RPBE//rev-vdW-DF2 gives *MoO2I2 → *MoO2I + *I on Mo(321) predosed with silicon to 5.4 atoms nm⁻² (lateral cell area: 1.11 nm²) a transition-state level on the energy profile, with the gas-phase reactant as zero of -1.96 eV and an E_TS(covered) − E_TS(clean), both relative to the gas phase of 2.70 eV.
optB88-vdW//rev-vdW-DF2 gives *N2H4 → *NH2NH + *H on Ru(0001) predosed with oxygen to 5.9 atoms nm⁻² (lateral cell area: 1.02 nm²) (remark: the same calculation in rev-vdW-DF2 missed its lab check on clean surfaces' barriers; any barrier to entering the layer is left out) a transition-state level on the energy profile, with the gas-phase reactant as zero of -0.69 eV.